Relaxed structures from a DFT study of the aqueous equilibrium [V(H2O)6]³⁺ + C3H2O4²⁻ ⇌ [V(C3H2O4)(H2O)4]⁺ + 2 H2O; ligand, in any protonation state: malonate

They can include metastable forms and fragments. Learned potentials proposed many of the starting structures.

A dissolved species (3 C, 10 H, 8 O and 1 V atoms, charge +1, triplet), relaxed in B3LYP-D4 in a continuum of water:
22
pbc="F F F"
V 0.345 -0.324 0.419
O 0.717 0.865 -1.062
C -0.093 1.614 -1.753
O 0.303 2.32 -2.682
C -1.574 1.567 -1.404
C -1.956 1.463 0.065
O -1.195 0.746 0.846
O -2.968 2.023 0.483
H -1.968 0.651 -1.884
H -2.088 2.421 -1.858
O 2.037 -1.435 -0.004
O -0.026 -1.562 2.042
O 1.51 0.843 1.683
O -0.742 -1.585 -0.803
H 2.325 -1.567 -0.923
H 2.837 -1.339 0.538
H -0.75 -2.21 2.007
H 0.715 -1.99 2.503
H 2.392 1.106 1.371
H 1.614 0.564 2.608
H -0.99 -2.465 -0.471
H -0.445 -1.706 -1.72

A dissolved species (3 C, 12 H, 9 O and 1 V atoms, charge +1, triplet), relaxed in B3LYP-D4 in a continuum of water:
25
pbc="F F F"
V -1.307 0.034 0.292
O 0.451 -0.832 0.307
C 1.631 -0.4 0.599
O 1.867 0.4 1.518
C 2.744 -0.901 -0.3
C 2.705 -0.214 -1.647
O 1.91 0.653 -1.978
O 3.662 -0.649 -2.457
H 3.729 -0.715 0.151
H 2.644 -1.984 -0.469
O -0.626 1.193 1.955
O -0.479 1.55 -0.911
O -2.04 -1.431 1.616
O -3.051 1.131 0.746
O -2.092 -0.708 -1.196
H -2.763 -1.389 -1.026
H 0.355 1.018 2.01
H 0.378 1.283 -1.324
H -3.709 1.175 0.032
H -1.655 -2.319 1.531
H -1.044 1.857 -1.639
H -0.998 0.943 2.816
H 3.617 -0.177 -3.312
H -2.926 2.045 1.053
H -3.004 -1.56 1.632

A dissolved species (3 C, 10 H, 8 O and 1 V atoms, charge +1, triplet), relaxed in B3LYP-D4 in a continuum of water:
22
pbc="F F F"
V -0.686 0.806 0.106
O 1.209 1.192 -0.122
C 2.311 0.523 -0.14
O 3.421 1.05 -0.238
C 2.225 -0.997 0.009
C 0.996 -1.644 -0.549
O -0.125 -1.125 -0.553
O 1.189 -2.849 -1.029
H 2.208 -1.203 1.097
H 3.125 -1.473 -0.396
O -1.417 2.425 0.556
O -0.272 0.253 2.095
O -1.07 1.263 -1.916
O -2.502 -0.235 0.321
H 0.346 -3.236 -1.341
H -1.427 2.655 1.5
H 0.405 0.777 2.555
H -1.032 0.209 2.7
H -1.869 1.788 -2.09
H -1.099 0.517 -2.538
H -2.634 -1.005 -0.259
H -3.303 0.309 0.232

A dissolved species (3 C, 12 H, 9 O and 1 V atoms, charge +1, triplet), relaxed in B3LYP-D4 in a continuum of water:
25
pbc="F F F"
V 0.719 -0.263 0.565
O -2.734 1.298 0.278
C -2.496 0.727 -0.822
O -2.716 -0.5 -1.051
C -1.779 1.519 -1.917
C -0.275 1.273 -1.853
O 0.195 1.068 -0.644
O 0.442 1.321 -2.844
H -2.137 1.242 -2.917
H -1.927 2.601 -1.769
O -0.769 0.356 1.857
O 1.989 1.065 1.526
O -0.5 -1.69 -0.241
O 1.305 -1.67 1.917
O 2.27 -0.89 -0.665
H -1.069 -0.292 2.516
H -1.586 0.704 1.396
H 1.7 1.434 2.378
H 2.926 0.826 1.627
H -1.387 -1.361 -0.579
H -0.116 -2.247 -0.939
H 1.756 -1.462 2.752
H 1.495 -2.596 1.69
H 2.501 -1.835 -0.661
H 2.193 -0.63 -1.6

A dissolved species with 12 outer waters (3 C, 34 H, 20 O and 1 V atoms, charge +1, triplet), relaxed in B3LYP-D4 in a continuum of water:
58
pbc="F F F"
V -0.853 -0.139 -0.291
O -0.558 1.208 -1.693
C -1.379 2.016 -2.258
O -0.988 2.907 -3.035
C -2.865 1.839 -1.99
C -3.285 1.562 -0.551
O -2.551 0.759 0.167
O -4.318 2.069 -0.108
H -3.178 0.955 -2.574
H -3.422 2.702 -2.37
O 0.928 -1.025 -0.778
O -1.168 -1.592 1.158
O 0.134 1.027 0.987
O -1.798 -1.322 -1.668
H 1.413 -0.639 -1.575
H 1.587 -1.158 -0.037
H -1.335 -2.493 0.792
H -0.503 -1.673 1.892
H 0.861 1.64 0.652
H 0.02 1.069 1.977
H -1.966 -2.246 -1.36
H -1.316 -1.398 -2.538
O 2.033 -0.135 -2.98
H 1.946 0.846 -3.004
H 1.303 -0.486 -3.528
O 0.648 -1.503 3.141
H 0.331 -0.627 3.484
H 0.634 -2.12 3.888
O -1.655 -3.743 -0.45
H -2.203 -4.542 -0.429
H -0.838 -3.962 -0.957
O 2.046 2.53 0.018
H 2.843 1.969 0.186
H 1.969 2.59 -0.961
O 2.598 -1.391 1.258
H 1.977 -1.448 2.029
H 3.076 -2.234 1.238
O -3.02 0.788 2.918
H -2.924 0.747 1.938
H -3.438 -0.052 3.163
O -0.384 0.925 3.575
H -1.37 0.898 3.47
H -0.169 1.648 4.211
O 1.764 2.632 -2.797
H 2.258 3.264 -3.341
H 0.805 2.813 -2.964
O -0.232 -1.668 -3.828
H 0.14 -2.493 -3.446
H -0.603 -1.918 -4.689
O 0.627 -3.563 -1.951
H 1.436 -4.095 -1.922
H 0.833 -2.735 -1.46
O 0.222 2.936 5.347
H 0.549 2.599 6.196
H 0.928 3.521 5.03
O 4.113 0.817 0.583
H 4.677 1.096 1.319
H 3.622 0.03 0.917

A dissolved species with 12 outer waters (3 C, 36 H, 21 O and 1 V atoms, charge +1, triplet), relaxed in B3LYP-D4 in a continuum of water:
61
pbc="F F F"
V 0.209 0.668 1.041
O 1.871 -0.409 1.133
C 3.112 -0.089 1.305
O 3.501 0.716 2.162
C 4.077 -0.772 0.353
C 3.671 -0.522 -1.084
O 3.147 0.525 -1.457
O 3.949 -1.509 -1.904
H 5.095 -0.38 0.496
H 4.092 -1.852 0.555
O 1.068 1.816 2.635
O 1.179 2.012 -0.236
O -0.713 -0.617 2.425
O -1.363 1.909 1.361
O -0.501 -0.223 -0.452
H -0.975 -1.062 -0.273
H 2.019 1.549 2.691
H 1.912 1.57 -0.724
H -2.26 1.604 1.058
H -0.23 -1.463 2.653
H 0.61 2.463 -0.914
H 0.655 1.593 3.507
H 3.571 -1.314 -2.833
H -1.274 2.867 1.08
H -1.645 -0.878 2.199
O -3.693 1.034 0.32
H -4.488 1.584 0.379
H -3.379 1.081 -0.618
O -2.238 1.153 -1.955
H -1.573 0.638 -1.418
H -2.301 0.647 -2.799
O -0.33 0.86 4.762
H -0.673 0.266 4.058
H -1.084 1.413 5.018
O -1.195 4.404 0.486
H -0.939 4.172 -0.438
H -0.433 4.883 0.848
O 1.103 -3.037 0.304
H 1.402 -2.109 0.389
H 0.153 -2.969 0.075
O 0.309 -1.253 -2.845
H 0.139 -0.798 -1.978
H 0.284 -2.198 -2.626
O -1.961 -0.428 -4.218
H -2.584 -1.166 -4.302
H -1.156 -0.817 -3.8
O 0.612 -2.864 3.005
H 0.84 -3.113 2.076
H 0.037 -3.574 3.328
O -1.7 -2.782 -0.106
H -2.194 -3.005 -0.909
H -2.359 -2.401 0.519
O -0.542 3.251 -1.908
H -0.288 3.604 -2.773
H -1.219 2.541 -2.072
O -3.2 -1.298 1.638
H -3.524 -0.489 1.172
H -3.891 -1.552 2.268
O 2.72 -1.038 -4.141
H 2.749 -1.769 -4.778
H 1.816 -1.073 -3.739
